bixbyite In2O3 (Ia-3), Mg on In's site, charge -1, S6 symmetry; PBEsol at r2SCAN's lattice; mean separation of the defect's magnesium atom from 6 neighbouring oxygen atoms 2.143 Å
h-boron nitride (No. 194), B vacancy (VB), at the measured lattice, charge 0, spin 1/2, about C2v symmetry, nucleus: N with 3 B at 1.44 to 1.45 Å, 2.38 Å from the atom with the most spin, mean of 4 alike; hybrid DFT (HSE06) (remark: may be spin-contaminated); ¹⁴N principal hyperfine coupling constant (smallest in magnitude) 10.2 MHz; intermediate-magnitude principal value of the ¹⁴N hyperfine tensor 10.2 MHz; A(¹⁴N) principal value (largest in magnitude) 18.4 MHz; core polarisation term of the ¹⁴N isotropic HFCC -2.31 MHz
non-crystalline Ga-Zn oxide of metal composition Ga:Zn = 1:1, O atom (neighbours Ga at 1.85 Å (which has 3 O), Ga at 1.88 Å (4 O), Zn at 1.92 Å (3 O); 2.8 Å from the defect) at an O vacancy (charge 0; the missing O was bonded to 2 Ga and 2 Zn; nearest metals Zn at 1.7 Å, Ga at 1.8 Å, Ga at 1.8 Å, Zn at 2.6 Å and Zn at 3.1 Å), broadening = 1 eV, energy calibrated to expt. ZnO peak; r2SCAN with half a core hole (remark: not checked against measurements; a learned potential made the glass); oxygen K-edge photoabsorption cross section at peak 1 of 4 0.98 Mb; cross section at the 2nd of 4 maxima in the O K-edge NEXAFS 0.96 Mb; photoabsorption cross-section σ at the 3rd of 4 O K-edge peaks 0.66 Mb; photoabsorption cross-section σ at O K-edge peak 4 of 4 0.55 Mb
α-gallium mononitride, Ca–H defect pair (Ca<sub>Ga</sub>–H<sub>i</sub>), energetically preferred configuration in each charge state; HSEsol (remark: not checked against measurements); relaxation volume at charge +1, Fermi level at the top of the valence band 13.3 Å^3; relaxation volume (charge state +1, electron reservoir at the CBM) 19.2 Å^3; change in formation energy per unit tensile biaxial strain in the (001) plane for charge state +1 with the Fermi level at the valence band maximum -314 meV/%; strain derivative of the defect formation energy for uniaxial stress along [100] (tensile strain positive), charge state +1, E<sub>F</sub> at the VBM, minimum over defect orientations -107 meV/%; max. dE_f/dε over orientations (uniaxial stress ∥ [100], tensile ε > 0, q = +1, E<sub>F</sub> = E<sub>VBM</sub>) -102 meV/%
2H-aluminium nitride, Ga–Y defect pair (GaAl–YAl), charge 0, atom: Y with 5 N at 2.16 to 2.92 Å, part of the defect; r2SCAN ΔSCF (remark: such values missed their lab check, which had only other elements); Y 3d BE shift referenced to the yttrium-on-aluminum defect with charge 0 -0.04 eV; Y 3d initial-state CLS vs. Y_Al (q = 0) -0.04 eV; final-state contribution to the Y 3d core-level shift relative to Y on the Al site in charge state 0 0.00 eV
Ta-for-Co substitution at the coincidence-site-lattice interface of CoSi<sub>2</sub>(111) (Si-terminated) and TaN(0001) (WC-type, N-terminated), one impurity atom per 0.86 nm², near-coincidence match of 7:12 surface cells, in-plane rotation 10.9°, misfit accommodated by straining TaN -2.2% and -2.2%; DFT (PBEsol) (remark: the same calculation in r2SCAN missed its lab check; an idealized interface, with no sites tried inside the TaN; may depend strongly on the coverage; a lower structure may exist; the clean interface may be only metastable; the conductor would break within itself first; the fracture surfaces are metastable); effect of solute on work of separation, per solute atom, Rice-Wang (positive = cohesion-enhancing, negative = embrittling), TaN-side fracture surface carrying the solute -0.21 eV
α-cristobalite SiO<sub>2</sub>(101) surface with 4.9 single silanol groups per nm², band of the O-H stretch of OH bonded to Hf (the 2nd highest in wavenumber of 3 such; one mode per cell) at the reacting site before the step Hf-O-H* + SiH(NMe2)3 → Hf-O-SiH(NMe2)2* + HNMe2 (earlier: HfCl4 binds at O-H and loses Cl as HCl, then H2O replaces the grafted group's Cl with OH, releasing HCl (three times)), 1.6 nm² per periodic cell; r2SCAN+rVV10 (remark: such values missed their lab check in r2SCAN+rVV10); band position (harmonic approximation) 3852 1/cm; ν<sub>anh</sub> (Morse estimate) 3667 1/cm; ω<sub>harm</sub> (D in place of H) 2806 1/cm
α-tin(II) oxide (No. 129), K–Y defect pair (KSn–YSn), defect charge of 0; DFT (r2SCAN); Sn Bader charge (one atom, 3.3 Å from the defect center) 1.32 e; Sn Bader charge (one atom, 3.9 Å from the defect center) 1.30 e; Sn Bader charge averaged over 2 atoms located 4.2 Å from the center of the defect 1.33 e; Sn Bader charge averaged over 2 atoms located 4.8 Å from the center of the defect 1.31 e; Sn Bader charge (one atom, 4.9 Å from the defect center) 1.31 e; Sn Bader charge (one atom, 5.5 Å from the defect center) 1.30 e